Computed values

* Ag3 As2 Rb3 [R-3m, no. 166], constrained to the K3Ag3As2 lattice: WC calculated bandgap 1.09 eV
* Fe8 Ni1 Pt3 [P2/m, no. 10]: HSE06 magnetic moment 2.28 Bohr magnetons per atom